harmonic transition-state theory on rev-vdW-DF2 gives the reaction Ru(EtCp)* + O* → Ru(cyclo[C(CHCH3)CHCHCHCH])* + OH* on Ru(0001) (remark: this method missed its lab check on barriers; the barrier may be too low, as DFT didn't follow the whole path) a log10 of the forward reaction rate per site in s⁻¹ at unit coverages and 200 °C of -1.7, a log10 of the forward reaction rate per site in s⁻¹ at unit coverages and 300 °C of 0.9, a log10 of the forward reaction rate per site in s⁻¹ at unit coverages and 400 °C of 2.6 and a base-10 logarithm of the per-site reverse rate constant in s⁻¹ at 300 °C and unit coverages of 5.9.

harmonic transition-state theory on rev-vdW-DF2 predicts that the surface reaction MoO2Br2(ads) + H(ads) → MoO2Br(ads) + HBr(ads) on Mo(110) (remark: this method missed its lab check on barriers; only an estimate, as no saddle converged) has a log10 of the forward reaction rate per site in s⁻¹ at unit coverages and 200 °C of -11.1, a log10 of the forward reaction rate per site in s⁻¹ at unit coverages and 300 °C of -6.6 and a log10 of the forward reaction rate per site in s⁻¹ at unit coverages and 400 °C of -3.4.